Calculated properties

## trigonal Mg6PtAg2 (10-11) (P-3m1), 14.7 Å film
r²SCAN+SOC results
work function: 3.39 eV

## BaSi2 (P4332), Ni substituting for Si, 1 in 16
DFT-HSE06 results
substitution energy: -0.01 eV